DFT results

crystal; symmetry; system; functional; density of states within about 0.4 eV of the Fermi level [states/eV per atom]; spin polarisation near the Fermi level [%]; net spin moment of the cell [μB]; largest spin moment on one atom [μB]
CuNiRuTa; Pmmm; iron-for-copper substitution (Fe_Cu), 1 in 8; r²SCAN; 0.366; -22.55; 1.728; 2.224